Simulation summary

K$_{2}$BaSiTe$_{4}$ (110) (I$\bar{4}$2m, #121) by r²SCAN+rVV10 -> ionization potential 3.45 eV
CaF2 (Pnma), (011) surface by r²SCAN+rVV10 -> ionization potential 8.38 eV [experiment: CaF2 (Fm-3m): ionisation energy 11.96 eV (printed as work function, counted from valence band top)]